r2SCAN+rVV10 gives the reaction Al-O + NH3 → Al-NH2 + H-O of one molecule with one Al-O bond in non-crystalline Zr2Al2O7 (at one 1.96 Å bond picked as typical, with the attacked Al bonded to 5 O, and the leaving O to 1 Al and 2 Zr at angles of 102° and 139° to the bond) (remark: not checked against measurements; a learned potential made the glass; other bonds change too; the search is unsure in glasses with a metal) an insertion energy of the intact molecule from the gas phase to a site beside the bond in the empty glass of 1.13 eV.
r2SCAN+rVV10 gives the reaction Hf-O + CH3OH → Hf-OCH3 + H-O of one molecule with one Hf-O bond in amorphous HfO2 (at one 2.2 Å bond picked as typical, with the attacked Hf bonded to 8 O, and the leaving O to 3 Hf at angles of 103° and 144° to the bond) (remark: not checked against measurements; a learned potential made the glass; other bonds change too; the search is unsure in glasses with a metal) an insertion energy of the intact molecule from the gas phase to a site beside the bond in the empty glass of 2.22 eV.
r2SCAN on r2SCAN+rVV10 geometries gives the reaction B-O + H2O → B-OH + H-O of one molecule with one B-O bond in borophosphosilicate glass with three B and two P to 14 Si (modelled as Si28B6P4O75) (at one 1.38 Å bond picked as typical, with the attacked B bonded to 3 O, and the leaving O to 1 B and 1 P at an angle of 142° to the bond) (remark: not checked against measurements; the glass is a bond-switching model) an insertion energy of the intact molecule from the gas phase to a site beside the bond in the empty glass of -0.34 eV.
r2SCAN on r2SCAN+rVV10 geometries predicts that the reaction Si-O + H2O → Si-OH + H-O of one molecule with one Si-O bond in amorphous MgSiO3 (at one 1.62 Å bond picked as typical, with the attacked Si bonded to 4 O, and the leaving O to 1 Si and 2 Mg at angles of 98° and 130° to the bond) (remark: not checked against measurements; a learned potential made the glass; other bonds change too; the search is unsure in glasses with a metal) has an insertion energy of the intact molecule from the gas phase to a site beside the bond in the empty glass of -0.96 eV.
PBE0-D3(BJ) on r2SCAN+rVV10 geometries predicts that the reaction Si-C + H2O → Si-OH + H-C of one molecule with one Si-C bond in organosilicate glass (SiCOH) with 25% of its bridges as Si-CH2-Si (Si32C16O48H32 model) (at one 1.86 Å bond picked as typical, with the attacked Si bonded to 3 O and 1 C, and the leaving C to 2 H and 2 Si at angles of 106°, 109° and 117° to the bond) (remark: not checked against measurements; the glass is a bond-switching model) has an insertion energy of the intact molecule from the gas phase to a site beside the bond in the empty glass of -0.38 eV.
rev-vdW-DF2 on r2SCAN+rVV10 geometries gives the reaction Si-N + HBr → Si-Br + H-N of one molecule with one Si-N bond in hydrogenated amorphous silicon carbonitride (a-SiCN:H, 39 at.% H, Si36N22C28H54 cell) (at one 1.77 Å bond picked for a low transition state, with the attacked Si bonded to 1 H, 1 N and 2 C, and the leaving N to 1 H and 2 Si at angles of 114° and 121° to the bond) (remark: not checked against measurements; the glass is a bond-switching model) an insertion energy of the intact molecule from the gas phase to a site beside the bond in the empty glass of -0.43 eV.
rev-vdW-DF2 on r2SCAN+rVV10 geometries gives the reaction Si-N + H2 → Si-H + H-N of one molecule with one Si-N bond in Si44N62H26 supercell representing amorphous SiN:H with 20 at% H (at one 1.78 Å bond picked for a low product, with the attacked Si bonded to 4 N, and the leaving N to 3 Si at angles of 124° and 124° to the bond) (remark: not checked against measurements; the glass is a bond-switching model) an insertion energy of the intact molecule from the gas phase to a site beside the bond in the empty glass of 0.09 eV.
r2SCAN on r2SCAN+rVV10 geometries gives the reaction Si-H + H2O → Si-OH + H2 of one molecule with one Si-H bond in amorphous hydrogenated silicon-rich nitride (SiN:H) with 13 atomic percent hydrogen (simulation cell Si52N56H16) (at one 1.49 Å bond picked for a low transition state and for a low product, with the attacked Si bonded to 2 H and 2 N, and the leaving H to 1 Si) (remark: not checked against measurements; the glass is a bond-switching model) an insertion energy of the intact molecule from the gas phase to a site beside the bond in the empty glass of -0.28 eV.